When a near-interface V_C at the polar faces of 4H-SiC under nitrided SiO<sub>2</sub> (0.8 Å into the 4H-SiC from interface 2, the C face, (000-1), of 4H-SiC against nitrided SiO2, at a site bonded to 1 O + 3 Si) is calculated with HSE06 (remark: one site in one model; the defect moves or rebonds away from this site; this method missed its lab check; includes rebonding), the mass-weighted distortion ΔQ (+2/0) is 8.8 amu^½ Å.

We ran r²SCAN+rVV10 on an MFM capacitor at V = 0 (film: Pca21 Hf<sub>0.5</sub>Zr<sub>0.5</sub>O<sub>2</sub> (001), both electrodes: TiN (111) with N termination) (8 cation planes thick, ordered alloy, rock-salt TiN strained to fit the film, abrupt single-domain model, polarization counted from cubic fluorite, with 1/2 O added and 1/2 H added for each outermost cation at its top interface, polarized toward the top interface, at the interface that the polarization points away from) (remark: not checked against measurements; an electrode reconstructed) and found that its 2D density of Zr(film)···Ti(electrode) close contacts is 5.0 per nm², its shortest Zr(film)–Ti(electrode) distance is 3.28 Å and its average Zr(film)–Ti(electrode) contact distance is 3.63 Å.

When a Ga atom (neighbours O at 1.85, 1.85 and 1.89 Å; H at 1.65 Å; nearest metal In at 3.33 Å; 1.65 Å from the defect) at an O vacancy with one H 3.7 Å away (charge -1; as H on metal; the missing O was bonded to 2 In and 1 Ga; the metals nearest to the vacant site are In at 2.0 Å, In at 2.0 Å, In at 3.4 Å, In at 3.4 Å and In at 3.5 Å) in amorphous indium gallium oxide with an atomic In:Ga ratio of 3:1 is calculated with HSE06 ΔSCF on r²SCAN geometries (remark: not checked against measurements; a learned potential made the glass; metals trap two of the electrons, and in HSE06 such forms are almost never as stable as charge +1; without the cell's charged background, about 0.2 eV higher per unit of positive charge), the XPS chemical shift ΔE<sub>b</sub> of the Ga 2p level relative to its mean in the defect-free film is -0.01 eV.

We ran HSE06 on a substitutional magnesium impurity at the gallium site next to a substitutional magnesium impurity at the gallium site (MgGa–MgGa) in gallium phosphide (charge -1, spin 1/2, about C2v symmetry, nucleus: Ga with 4 P at 2.31 to 2.37 Å, 2.31 Å from the atom with the most spin, mean of 2 alike) (remark: probably depends on the cell's size; the isotropic part lacks core polarization) and found that its principal value of A(⁶⁹Ga) closest to zero is -46.7 MHz, its intermediate-magnitude principal value of the ⁶⁹Ga hyperfine tensor is -47.7 MHz and its largest-magnitude principal value of the ⁶⁹Ga hyperfine tensor is -51.0 MHz.

When the reaction Si-O + NH3 → Si-NH2 + H-O of one molecule with one Si-O bond in a-Hf<sub>2</sub>Si<sub>2</sub>O<sub>5</sub>N<sub>2</sub> (for cleavage of one typical 1.59 Å bond between the Si under attack (bound to 4 O) and the departing O (bound to 1 Si and 1 Hf, bond angle 129°)) is calculated with PBE0-D3(BJ) on r²SCAN+rVV10 geometries (remark: the same calculation in r2SCAN+rVV10 missed its lab check on reaction energies; a learned potential made the glass; other bonds change too; the search is unsure in glasses with a metal), the energy of the product minus that of the free molecule plus the empty glass is 0.50 eV.

When a Si dangling bond (backed by three Si) with added F near the interface of HfO2/SiO2 on Si(001) (0.6 Å beneath the top (001) surface of Si in contact with SiO<sub>2</sub>, interface 1) is calculated with r2SCAN (remark: one site in one model; the site was built around H, so may be tight; a lower structure may be missing; not checked against measurements), the E<sub>bind</sub> of F (isolated-atom reference, positive = stable against loss of the atom), same charge 0 with and without the atom is 5.77 eV, the fluorine binding energy referenced to the free atom for a Fermi level at the silicon valence band edge (positive when bound) is 5.77 eV, the F binding energy with respect to the isolated atom, Fermi energy at the centre of the Si band gap (positive if binding is favourable) is 5.77 eV and the fluorine binding energy referenced to the free atom for a Fermi level at the silicon conduction band edge (positive when bound) is 5.57 eV.

When a substitutional zinc impurity at the silicon site (ZnSi) in beta-silicon nitride (charge-neutral, N↑ − N↓ = 2) is calculated with r2SCAN (remark: the force constants are rough; sensitive to a small gap between the defect's levels), the smallest eigenvalue of the on-site force-constant matrix of Zn is 10.4 eV/Å², the intermediate principal value of the onsite force-constant tensor Φ<sub>ii</sub> of the zinc atom is 15.6 eV/Å² and the Zn self-force constant along the stiffest principal axis is 20.9 eV/Å².

When the band of the bend of SiH bonded to three Si (the higher in wavenumber of 2 such; one mode per cell) at the reacting site after the step BH3(g) → BH2* + H* (at neighbouring atoms of two dimers in one row (bare Si and bare Si)) on H/Si(001)-(2×1) (fully covered apart from the reacting sites) (supercell cross-section 2.4 nm²) is calculated with r²SCAN+rVV10 (remark: not checked against measurements; the product may have lower forms), the IR intensity per cell with the field normal to the surface is 0.1 km/mol.

When La on Al's site next to Zn on Al's site in α-Al2O3 (R-3c) (in its lowest form at each charge) is calculated with HSE06 (remark: not checked against measurements), the change in defect formation energy at -1.5% volumetric strain under hydrostatic deformation, charge state -1, Fermi level at the VBM is 558 meV, the change in defect formation energy at +1.5% volumetric strain under hydrostatic deformation, charge state -1, Fermi level at the VBM is -548 meV, the formation energy at -2% (001) biaxial strain relative to the unstrained crystal, charge state -1, Fermi level at the valence band maximum is 1510 meV, the formation energy at +2% (001) biaxial strain relative to the unstrained crystal, charge state -1, Fermi level at the valence band maximum is -1637 meV, the change in defect formation energy at -1% strain under uniaxial stress along [100] for charge state -1, most favorable orientation, Fermi level at the VBM is 234 meV and the change in defect formation energy at +1% strain under uniaxial stress along [100] for charge state -1, most favorable orientation, Fermi level at the VBM is -322 meV.

We ran r²SCAN+rVV10 on the reaction CH3* + H* → CH4(g) (recombinative desorption) at two top atoms that face each other across a trough (Al-CH3 and Sb-H) on otherwise clean AlSb(110) surface (periodic surface cell, 1.61 nm²) (remark: this method missed its lab check on barriers) and found that its barrier height is 1.02 eV and its E<sub>a</sub>,rev (from adsorbed products) is 1.70 eV.

We ran r²SCAN+rVV10 on a shorted capacitor of wurtzite Al0.67Sc0.33N (0001) between Ti-ended TiN(111) electrodes (8 cation planes thick, ordered alloy with zigzag chains of the rarer cation, rock-salt TiN strained to fit the film, abrupt single-domain model, with Mo in place of the metal of the electrode's first plane at its top interface, polarized toward the top interface, at the interface that the polarization points toward) (remark: not checked against measurements; the electrode is strained by up to 5.6%) and found that its vertical distance between the outermost film cations and the electrode's surface plane is 2.58 Å, its buckling of the interfacial electrode plane is 0.31 Å, its areal charge density σ of the nearer electrode half from Bader analysis is -2.58 e/nm², its mean N Bader charge (outermost N sites of the film) is -2.21 e and its maximum protrusion of film nitrogen beyond the film's outermost cations is -0.48 Å.

When rhodium at an interstitial site (Rh<sub>i</sub>) in 4H-silicon carbide (4H polytype, charge +2, spin 1/2, about Cs symmetry, nucleus: Rh with 6 C at 2.16 to 2.32 Å and 5 Si at 2.16 to 2.63 Å, part of the defect and with the most spin) is calculated with PBEsol on HSE06 geometries (remark: transition-metal guests' couplings missed their lab check; the orbital term is left out, and may be large), the A<sub>iso</sub>(¹⁰³Rh) is 19.7 MHz and the anisotropic ¹⁰³Rh hyperfine constant b (A∥ = a + 2b) is -16.1 MHz.

We ran r2SCAN on interstitial Ti in MgZn7Se8 (F-43m) (an ordered alloy) (remark: the spin is unsure; a lower state may be missing) and found that its unpaired electron count at charge +4 is 0.0, its unpaired electron count at charge +3 is 1, its unpaired electron count at charge +2 is 2, its unpaired electron count at charge +1 is 3, its m<sub>loc</sub>(Ti), q = +3, PAW-sphere projection is 0.88 μB and its m<sub>loc</sub>(Ti), q = +2, PAW-sphere projection is 1.54 μB.

We ran r²SCAN ΔSCF on HSE06 geometries on a Si atom (bonded to 3 Si at 2.35 to 2.43 Å and 1 Hf at 3.15 Å; 0.0 Å from the defect's centre; 0.3 Å into the Si from the interface) at a Si dangling bond (backed by three Si) (charge -1; 0.3 Å into the Si from the interface) in a stack of HfO<sub>2</sub>-on-silicon system with (001) substrate orientation (remark: atoms' shifts narrowly missed their lab check; one small model of the interface; the frozen core made Si's shifts 12% too large in test molecules) and found that its binding-energy shift of the Si 2p photoemission line from its mean position in the defect-free Si interior is -0.88 eV.

When the wet-etch step in which aqueous HF<sub>2</sub>⁻ and NH<sub>4</sub>⁺ together break the Si-O bond of the SiO<sub>2</sub> model Si(OSiH<sub>3</sub>)<sub>3</sub>-OSiH<sub>3</sub> (3 more waters included explicitly, 1 mol dm⁻³ etchant with its components already associated, proceeds associatively) is calculated with LC-ωPBE-D3(BJ)/SMD//B3LYP-D4 (remark: this method missed its lab check), the activation free energy at 25 °C (largest rise from the reactants or any earlier minimum) is 58.0 kJ mol⁻¹ and the log10 of the Eyring rate constant per bond (s⁻¹) at 25 °C and 1 M preassociated etchant is 2.6.

When a substitutional beryllium impurity at the aluminum site next to a vacancy on the nitrogen sublattice (BeAl–VN) in aluminum nitride (charge 0, atom: Be with 3 N at 1.71 Å, part of the defect) is calculated with PBEsol ΔSCF on r²SCAN geometries (remark: such values missed their lab check, which had only other elements), the Be 1s BE shift referenced to the beryllium-on-aluminum defect with charge -1 is 0.66 eV.